Calculated properties

Task: estimate the r2SCAN+D3(BJ) result for N_S (site 3 of 4) in TiSn3S8 [#164] (1 of 24 replaced) (remark: doubtful).
Answer: maximum local spin moment 0.589 Bohr magnetons

Task: estimate the SOGGA result for KNaRu2O6 [#15] (remark: not the ground state).
Answer: maximum local spin moment 0.598 Bohr magnetons

Task: estimate the HSE result for the (0 0 1) surface of inverse trirutile Cr2TeO6 (9.1 Å thick film).
Answer: maximum local spin moment 2.584 Bohr magnetons

Task: estimate the r2SCAN+rVV10 result for Si substituting for Li (site 3 of 3) in Li7TaO6 [R3] (3.57% Si) (remark: doubtful: differences from other cells or methods may come from unequal k-meshes, smearings or other settings).
Answer: maximum local spin moment 0.359 Bohr magnetons